DFT results

According to LDA, Si₃Sb₄ (P6₃/m) has an enthalpy of formation of 0.41 eV/atom.

At the PBEsol level, InAl₃P₃As (P3m1) shows an enthalpy of formation of -0.43 eV/atom.

At the MACE-MPA-0+D3(BJ) (machine-learned potential) level, BeZn3S4 (P-4m2) shows an enthalpy of formation of -0.92 eV/atom.

At the LDA level, Pb₂SnSSe₂ (Imm2) (remark: doubtful: it includes the strain energy of another functional's geometry) shows an enthalpy of formation of -0.49 eV/atom.

At the r2SCAN level, Mo₂GaC (R3m) shows an enthalpy of formation of -0.15 eV/atom.

At the optB86b-vdW level, TiMoN (P4/nmm) shows an enthalpy of formation of -1.20 eV/atom.

At the PET-OMat-S (machine-learned potential) level, SrMgAg₅ (I4̄m2) shows an enthalpy of formation of -0.23 eV/atom.

According to optPBE-vdW, Zn6SnO8 (Fm-3m) has an enthalpy of formation of -1.50 eV/atom.

At the PET-OMat-S (machine-learned potential) level, TaC (P6̄2m) shows an enthalpy of formation of -0.20 eV/atom. Experiment gives TaC (Fm-3m) a formation enthalpy of -35 kcal/mol (298 K).

According to LDA, MgZr3N (Pm-3m) has an enthalpy of formation of -0.90 eV/atom.

At the mBEEF level, ZrNb2N3 (P4/nmm) shows an enthalpy of formation of -1.28 eV/atom.

According to PBEsol, Ba₃Zn₂P₄ (C2/m) has an enthalpy of formation of -0.88 eV/atom.

According to HSE06, Hg₃AsClI₂ (Pm) has an enthalpy of formation of -0.42 eV/atom.

According to SevenNet-l3i5 (machine-learned potential), TaTiGe (I4/mmm) has an enthalpy of formation of -0.52 eV/atom.

At the SCAN level, CsYSe₂ (P3̄m1) (remark: doubtful: it includes the strain energy of another functional's geometry) shows an enthalpy of formation of -1.97 eV/atom.

According to PET-OMAD-S+D3(BJ) (machine-learned potential), CsSbTe2 (R-3m) has an enthalpy of formation of -0.51 eV/atom.